Calculated properties

V3O7 (Pmmn), N substituting for O (site 1 of 3), 1 in 28 by r2SCAN+rVV10 → net spin magnetisation per cell 3 μ_B, highest spin moment of any atom 0.632 μ_B
Br1 Cr1 Se1 (Pmmn), 2D sheet, 2-layer stack by rVV10 → highest spin moment of any atom 2.964 μ_B, magnetocrystalline anisotropy energy (positive for an easy axis) -0.031 meV/atom, areal magnetocrystalline anisotropy energy density of the film (easy axis positive) -0.318 mJ/m², μ_orb of the most magnetic element 0.002 μ_B
BaGa4 (I4/mmm), La substituting for Ba, 1 in 5 by HSE06 → density of states N(E) averaged over approximately EF ± 0.4 eV 0.212 states/eV per atom
Hf2 S3 Se1 (P21/m), neutral sulfur-site vacancy (VS) (site 2 of 3), 24-atom simulation cell, with respect to the elemental phases by r2SCAN+D3(BJ) → ΔEf 4.64 eV
Co1 Ni1 (C2/m), (001)-oriented surface, 11.3-Å-thick slab by PBEsol → density of states N(E) averaged over approximately EF ± 0.2 eV 1.167 states/eV per atom, spin polarization around the Fermi energy -73.65 %, highest spin moment of any atom 1.736 μ_B
In1 Pt9 Sn2 (P4/mmm), neutral platinum-on-tin antisite (PtSn), supercell size: 24 atoms by r²SCAN → density of states N(E) averaged over approximately EF ± 0.4 eV 0.767 states/eV per atom
BeZn3Se4 (P-43m) by PBEsol → polycrystalline P-wave velocity 4.665 km/s, polycrystalline shear wave velocity 2.533 km/s, Debye temperature from elastic wave velocities 305.6 K
Cu1 Fe1 Pd8 Pt1 (Cm) by r²SCAN → magnetic moment per atom 0.54 μB per atom